Computed values

According to r²SCAN molecular dynamics, one impact of a neutral 25 eV Ar atom on β-Si₃N₄ (0001) face with 6.0 F/nm² plus 6.0 NH/nm² (incident at 0° to the surface normal, trajectory 0.15 Å from H (height 0.7 Å above the top) and 0.52 Å from N (depth 0.2 Å below the top), 0 K slab) (remark: one trajectory, not a mean) has a peak recoil kinetic energy of any single H atom in the slab of 2.16 eV and a peak recoil kinetic energy of any single F atom in the slab of 0.44 eV.